Simulation summary

formula; space group; method; result; experiment
Ni; -; DFT-LDA; net magnetic moment μ 0.63 μB per atom; saturation moment per atom = 0.6 μB (fcc)
Ho4Ni13B4; Cmmm; DFT (PBE); volume 13.3 A^3/atom; -